Simulation summary

a free-standing (100) film of 6 cation layers cut from rutile (P42/mnm) SnO2 (2×1 cell, with 2 × (O replaced by NH) on each face per 30 Å² cell) was studied in r2SCAN+rVV10 (remark: not checked against measurements; sensitive to the arrangement of H), where its deviation of the cation interplanar spacing d_1,2 from its bulk value (planes indexed from the higher-vacuum-level surface) equals 1.5 %, its deviation of the cation interplanar spacing d_2,3 from its bulk value (planes indexed from the higher-vacuum-level surface) equals 0.2 %, its deviation of the cation interplanar spacing d_3,4 from its bulk value (planes indexed from the higher-vacuum-level surface) equals 0.2 %, its deviation of the cation interplanar spacing d_4,5 from its bulk value (planes indexed from the higher-vacuum-level surface) equals 0.3 % and its deviation of the cation interplanar spacing d_5,6 from its bulk value (planes indexed from the higher-vacuum-level surface) equals -2.2 %.
Within rev-vdW-DF2 on r2SCAN+rVV10 geometries, the reaction Si-H + H2 → Si-H + H2 of one molecule with one Si-H bond in a-SiN:H with 20 at.% H (Si<sub>44</sub>N<sub>62</sub>H<sub>26</sub> model) (at one 1.47 Å bond picked for a low product, with the attacked Si bonded to 1 H and 3 N, and the leaving H to 1 Si) (remark: the same calculation in r2SCAN+rVV10 missed its lab check on reaction energies; the glass is a bond-switching model; an exchange, so it measures only a rearrangement of the glass) is found to have a reaction energy ΔE (from the isolated molecule and bare glass, byproduct released as gas, negative if favorable) of 0.00 eV.
An In atom (bonded to 5 O; 3.39 Å from the defect) at interstitial H (charge -1; as H on metal; nearest metals In at 1.8 Å, In at 2.9 Å, Zn at 3.3 Å, In at 3.4 Å and Zn at 3.5 Å) in low-density non-crystalline InGaZnO<sub>4</sub> (mass density 5.24 g/cm³) was studied in LAK on r2SCAN geometries (remark: such values missed their lab check, which had only other elements; a learned potential made the glass; usually not the lowest form at this charge), where its C_Q (e²qQ/h) of ¹¹⁵In equals -166 MHz.
The reaction P-O + H2O → P-OH + H-O of one molecule with one P-O bond in phosphosilicate glass (P/Si molar ratio 0.125, simulated as Si<sub>32</sub>P<sub>4</sub>O<sub>74</sub>) (at one 1.59 Å bond picked as typical, with the attacked P bonded to 4 O, and the leaving O to 2 P at an angle of 133° to the bond) was studied in PBE0-D3(BJ) on r2SCAN+rVV10 geometries (remark: the glass is a bond-switching model), where its calculated zone-center band gap of the bare supercell before adding the molecule equals 7.79 eV, its calculated HOMO–LUMO gap of the reactant-complex cell at Γ equals 7.53 eV and its calculated Γ-point band gap of the product supercell equals 7.77 eV.
Within RPBE//r2SCAN+rVV10, the reaction Ru(chd)(CO)3 → Ru(chd)(CO)2* + CO (neutral ligand's displacement; chd = 1,3-cyclohexadiene) on α-cristobalite SiO2(101) with 4.9 single silanols per nm² (1.63 nm² cell) (remark: not checked against measurements) is found to have an E<sub>ads</sub> of the unreacted molecule (negative = bound) of 0.17 eV, an E<sub>rxn</sub> (separated products vs. separated reactants) of 1.63 eV, a ΔE<sub>rxn</sub> from the separated reactants to the separated products, at the most favourable site found of 1.53 eV, a pre-desorption reaction energy, from separated reactants to adsorbed products of 1.75 eV and a desorption energy E<sub>des</sub> (gaseous product) of -0.12 eV.
A Zn atom (bonded to 5 O at 1.96 to 2.19 Å) in amorphous In-Ga-Zn oxide (In:Ga:Zn = 1:3:6) (defect-free, quenched sample 4) was studied in r2SCAN meta-GGA (remark: such values missed their lab check; a learned potential made the glass), where its ⁶⁷Zn quadrupole coupling constant (C_Q) equals 21.7 MHz and its quadrupolar asymmetry equals 0.45.
Within optB88-vdW//rev-vdW-DF2, the reaction Rh(CH2CHCHCH2)(Cp)* → Rh(CH2CHCHCH)(Cp)* + H* on Rh(111) (remark: the same calculation in rev-vdW-DF2 missed its lab check; DFT didn't follow the whole path) is found to have an activation energy (E<sub>a</sub>) relative to the adsorbed reactant state of 0.76 eV and an E<sub>TS</sub> − E(gas-phase reactant) of -2.04 eV.
Within r2SCAN meta-GGA, silicon diffusing interstitially in w-aluminum nitride (path: the lowest for long-range travel within one plane, charge +4) (remark: depends on the cell's size; a rival form or path lies close; not checked against measurements) is found to have a migration volume (positive if pressure raises the barrier) of 8.2 Å3, a ∂E<sub>m</sub>/∂ε<sub>biax</sub> in the (001) plane, tensile strain positive of -60 meV/%, a min. dE_m/dε over orientations (uniaxial stress ∥ [100], tensile ε > 0) of -24 meV/% and a max. dE_m/dε over orientations (uniaxial stress ∥ [100], tensile ε > 0) of -16 meV/%.
the gas-phase reaction Ti(N(CH3)2)2Cl2 → TiH(N(CH3)2)Cl2 + CH3NCH2 was studied in ωB97M-V//PBE0-D3(BJ) (remark: this method missed its lab check on main-group barriers; the saddle lies below the separated products), where its single-step activation enthalpy at 298 K equals 197.1 kJ mol⁻¹.
The band of the symmetric C-H stretch of CH3 bonded to Si (3 modes per cell) at the reacting site after the step Si-H* + SiMe3Cl → Si-SiMe3* + HCl on Si(100)-(2×1), with one H on each dimer atom (1.2 nm² cell) was studied in GGA-PBEsol (remark: not checked against measurements; the product may have lower forms; rough, from few k-points), where its sum of the two in-plane components of the infrared intensity per cell equals 6.4 km/mol.
Within r2SCAN+rVV10, sphalerite-type Al<sub>0.67</sub>Sc<sub>0.33</sub>N with B occupying 4.17% of the cation sublattice (stress-free, one quasi-random Al30Sc16B2N48 cell) is found to have a Bader charge of Al (average) of 2.48 e, a Bader charge of Sc (average) of 1.86 e, a Bader charge of B (average) of 2.15 e and a Bader charge of N (average) of -2.26 e.
An F atom (bonded to Ta; one of 4 alike) of intact adsorbed TaF5 on 0.25 ML O(hcp)/Ru(0001)-(2×2) (coverage 0.99 per nm²) was studied in PBEsol ΔSCF on r2SCAN+rVV10 geometries (remark: its lab check passed, but had no case like this), where its fluorine 1s electron binding energy below the Fermi level after calibration against a single experimental peak equals 684.47 eV.
An O vacancy (charge +1; the missing O was bonded to 3 Ga; nearest metals Ga at 1.6 Å, Ga at 1.9 Å, Ga at 2.2 Å, Zn at 3.4 Å and Ga at 3.5 Å) in amorphous ternary oxide containing gallium and zinc in a mole ratio of 2 to 1 was studied in LAK on r2SCAN geometries (remark: not checked against measurements; a learned potential made the glass; this form is never the stable one in HSE06), where its RMS field spread σ<sub>B</sub> of the whole In, Ga and H EPR hyperfine pattern about its center of gravity equals 53.4 mT, its residual In, Ga and H hyperfine-induced ESR width without the dominant nucleus (SD of the full spectrum about its centre) equals 8.2 mT and its PR_spin (fraction of cell, ≈170 atoms) equals 0.050.
Within r2SCAN meta-GGA, Al<sub>0.75</sub>Sc<sub>0.25</sub>N, layered hexagonal, buckling suppressed by constraint, Y dopant on 8.33% of cation sites (clamped to the wurtzite phase's (0001) plane at +3% biaxial strain, one quasi-random Al32Sc12Y4N48 cell) (remark: not checked against measurements) is found to have a lattice parameter a of 3.385 Å and a c lattice parameter of 4.440 Å.
the ligand exchange reaction [Sn(H<sub>2</sub>O)<sub>5</sub>]²⁺ + C<sub>2</sub>H<sub>7</sub>NO → [Sn(C<sub>2</sub>H<sub>8</sub>NO)(OH)(H<sub>2</sub>O)<sub>3</sub>]²⁺ + H<sub>2</sub>O in water (ligand, in any protonation state: ethanolamine) was studied in ωB97M-V/SMD//B3LYP-D4 with no outer waters (remark: this method missed its lab check; the method's mean absolute error on like measurements is 8.1 log units), where its log stability constant (log₁₀ K) at 25 °C equals 7.3 and its standard reaction free energy ΔG° at 25 °C equals -41.8 kJ mol⁻¹.
Within harmonic transition-state theory on rev-vdW-DF2, the reaction Al(CH3CH(CH2)CH3)(CH2CHCH2)* → Al(CH3CH(CH2)CH3)* + CH2CHCH2* on Al/Rh-terminated RhAl(110) (remark: this method missed its lab check on barriers) is found to have a log10(k<sub>1</sub>/s⁻¹), forward step, T = 200 °C of 9.9, a log10(k<sub>1</sub>/s⁻¹), forward step, T = 300 °C of 10.3, a log10(k<sub>1</sub>/s⁻¹), forward step, T = 400 °C of 10.5 and a log10(k<sub>rev</sub>/s⁻¹) at 300 °C, per site at unit coverages of 6.9.
the reaction SiH* → H* + Si* on Si/Ti-terminated C54-TiSi2(131) (axes a < b < c) was studied in RPBE//rev-vdW-DF2, where its activation energy (E<sub>a</sub>) relative to the adsorbed reactant state equals 0.19 eV.
gaseous ClF4⁺ (singlet, cation of: chlorine tetrafluoride) was studied in ωB97X-D3(BJ), where its shortest Cl–F bond length (central atom to ligand) equals 1.534 Å, its longest center-to-ligand Cl–F distance equals 1.592 Å, its smallest angle subtended at chlorine by two bonded fluorine atoms equals 88 degrees and its largest F–Cl–F bond angle equals 175 degrees.
Within RPBE//rev-vdW-DF2, SiCl<sub>4</sub> on Ni/Si-terminated NiSi(111) in the presence of preadsorbed silicon (2.6 × 10¹⁴ atoms/cm²) (1.16 nm² cell) (remark: the same calculation in rev-vdW-DF2 missed its lab check on clean surfaces) is found to have an adsorption energy ΔE<sub>ads</sub> (exothermic negative) of 0.24 eV and an adsorption energy difference from the bare surface (positive if weaker) of 0.00 eV.
Within harmonic transition-state theory on optB88-vdW//rev-vdW-DF2, the reaction HCHO* → HCO* + H* on Al/Ni-terminated NiAl(110) (remark: the same calculation in rev-vdW-DF2 missed its lab check on barriers) is found to have a log10(k<sub>1</sub>/s⁻¹), forward step, T = 200 °C of 5.8, a log10(k<sub>1</sub>/s⁻¹), forward step, T = 300 °C of 7.2, a log10(k<sub>1</sub>/s⁻¹), forward step, T = 400 °C of 8.1, a log10(k<sub>rev</sub>/s⁻¹) at 300 °C, per site at unit coverages of 8.5 and a reactive sticking coefficient at 300 °C (log10) of -0.2.
Within HSE06 (partly with r2SCAN force constants) + T-matrix and Boltzmann transport, a N<sub>O</sub> center in corundum (alumina) (charge +5, N relaxed off the site, like an interstitial beside a vacancy, no free-carrier scattering, 1e20 defects/cm³) (remark: the same calculation in r2SCAN missed its lab check on dopants that give free carriers; the defect's scattering is probably a little low) is found to have a 300 K lattice thermal conductivity k<sub>⊥c</sub> of 24.0 W/m·K and a c-axis lattice thermal conductivity κ<sub>L</sub> at 300 K of 24.7 W/m·K.
Oxygen diffusing interstitially in Al<sub>3</sub>Ni<sub>2</sub> (space group P-3m1, No. 164) was studied in RPBE on rescaled r2SCAN geometries (remark: not checked against measurements; a lower path may have been missed; reaching this path from the most stable site may cost more), where its classical energy barrier to three-dimensional migration (no ZPE) equals 3.06 eV and its activation energy for three-dimensional migration including r2SCAN zero-point energy equals 3.07 eV.
A H<sub>N</sub> center in zinc-blende boron nitride (charge +1, 1 unpaired electron, no free-carrier scattering, 1e20 defects/cm³) was studied in PBEsol (partly with r2SCAN force constants) + T-matrix and Boltzmann transport (remark: the same calculation in r2SCAN missed its lab check on dopants that give free carriers; the defect's scattering is probably a little low; leaves out scattering by the defect's spin or reorientation; from a small supercell, whose images affect the defect strongly), where its average defect scattering rate of 3 THz phonons from the force-constant difference alone equals 1.3 ns⁻¹, its average defect scattering rate of 4 THz phonons from the force-constant difference alone equals 7.4 ns⁻¹, its average defect scattering rate of 6 THz phonons from the force-constant difference alone equals 410 ns⁻¹, its average defect scattering rate of 8 THz phonons from the force-constant difference alone equals 35 ns⁻¹, its average defect scattering rate of 12 THz phonons from the force-constant difference alone equals 200 ns⁻¹ and its average defect scattering rate of 16 THz phonons from the force-constant difference alone equals 160 ns⁻¹.
antipolar orthorhombic (Pbca) ZrO2 with Y on 3.12% of the cation sites, Ga on 3.12% of the cation sites and compensating vacancies on 1.56% of the O sites (stress-free, one quasi-random Zr30YGaO63 cell) was studied in GGA-PBEsol (remark: not checked against measurements), where its shortest axis of the pseudocubic unit cell equals 5.029 Å, its median of the three pseudocubic lattice parameters equals 5.084 Å and its longest cell edge in the pseudocubic setting equals 5.243 Å.
Within ωB97M-V/SMD//B3LYP-D4, the second transition state for Si-N bond cleavage in the silicon nitride cluster model SiF<sub>3</sub>-N(SiH<sub>3</sub>)<sub>2</sub> by H<sub>3</sub>PO<sub>4</sub> in water (3 further explicit waters, etchant at 1 mol/L, associative path; at this point: H transfer) is found to have a WBI(Si–N_leaving) of 0.60, an IAO partial charge of the central Si of 1.98 e and a q<sub>IAO</sub>(leaving N) of -1.22 e.
Within r2SCAN meta-GGA, a Co<sub>i</sub> center in monoclinic hafnium oxide (space group P2<sub>1</sub>/c, No. 14) (remark: a lower state may be missing) is found to have an on-site magnetic moment of Co in the +3 charge state, integrated over the PAW sphere of 1.78 μ_B, an on-site magnetic moment of Co in the +2 charge state, integrated over the PAW sphere of 1.00 μ_B and an on-site magnetic moment of Co in the 0 charge state, integrated over the PAW sphere of 1.25 μ_B.
Within r2SCAN meta-GGA, fluorine diffusing interstitially in titanium nitride (space group Fm-3m, No. 225) (at the highest saddle for diffusion in three dimensions, F next to 4 Ti and 2 N, host N displaced off the lattice sites) (remark: rough, from a coarse k-mesh) is found to have a trace of the relaxation volume tensor of 15.1 Å3.
Within r2SCAN meta-GGA, the nonpolar Pbcn phase of HfO<sub>2</sub> with 12.5% of the cations replaced by Y, 6.25% by Ge and 3.12% of the O atoms removed for charge neutrality (stress-free, one quasi-random Hf26Y4Ge2O62 cell) (remark: not checked against measurements) is found to have an energy above the polar orthorhombic phase (Pca2_1) of 76.4 meV per formula unit.
the Ru(0001)/β-Si<sub>3</sub>N<sub>4</sub>(0001) CSL heterointerface containing Mn (substituting on the most compressed Ru site, one solute atom per 1.58 nm², matched at 25:3 surface cells, rotated by 30°, Si3N4 strained by 2.6% and 2.6%) was studied in r2SCAN meta-GGA (remark: not checked against measurements; an idealized interface, with no sites tried inside the Si3N4), where its segregation energy ΔE<sub>seg</sub> from a bulk Ru substitutional site (negative if bound) equals -0.51 eV.
The open step along [11-2] on the (111) surface of CoSi2 (fluorite structure, unreconstructed, terrace ending in a whole Si-Co-Si layer, one layer high, from the vicinal (153) surface with terraces 5.6 Å wide, third lowest-energy edge termination in PBEsol at midway chemical potentials, whose least coordinated atom is Co with 4 neighbours, with 1 fewer Si atom per period than the crystal and its terraces would have) was studied in LDA on rescaled PBEsol geometries (remark: the same calculation in r2SCAN+rVV10 missed its lab check), where its step energy per repeat unit at the midpoint of the pure-element chemical potential limits equals 2394 meV, its step energy per unit length at chemical potentials midway between the pure-element limits equals 369.7 meV/Å, its step formation energy per period in the Co-rich limit (μ_Co of pure Co) equals 1932 meV and its step formation energy per period in the Si-rich limit (μ_Si of pure Si) equals 2855 meV.
Within r2SCAN meta-GGA, an O atom (bonded to 1 In and 2 Ga at 1.93 to 2.05 Å) in amorphous ternary oxide containing indium and gallium in a mole ratio of 2 to 1 (defect-free, quenched sample 2) (remark: such values missed their lab check; a learned potential made the glass) is found to have a ¹⁷O quadrupolar coupling constant C_Q of 5.77 MHz and a quadrupolar asymmetry of 0.20.
AlCl2I adsorbate on Al3Ta(110), Al-terminated was studied in rev-vdW-DF2, where its smallest bond length between Al of the adsorbate and Ta of the surface equals 2.72 Å, its minimum Al(ads)-Al(surf) bond distance equals 2.95 Å, its smallest bond length between Cl of the adsorbate and Al of the surface equals 2.40 Å, its Al-Cl bond length of the adsorbed species equals 2.34 Å and its Al-I bond length of the adsorbed species equals 2.59 Å.